Within HSE06-D3(BJ)//r2SCAN+rVV10, the reaction Ga(CO)* + 3 F* → Ga vacancy + GaF3(CO)(g) at a top Ga atom (originally bonded to 3 F and 2 O) on F-terminated β-Ga<sub>2</sub>O<sub>3</sub>(010) (11.6 F/nm²) (in-plane supercell area: 1.37 nm2) (remark: not checked against measurements; the surface is metastable, as it has a lower form) is found to have an energy required for desorption of the etch product of 4.55 eV. The reaction RuCl2(CO)* → RuCl2(CO)(g) at the added Ru atom (originally bonded to 3 Ru) on Ru(0001) + adatom (in-plane supercell area: 1.57 nm2) was studied in rev-vdW-DF2//r2SCAN+rVV10 (remark: not checked against measurements; a state may be metastable; another spin state is close in energy), where its energy required for desorption of the etch product equals 4.51 eV.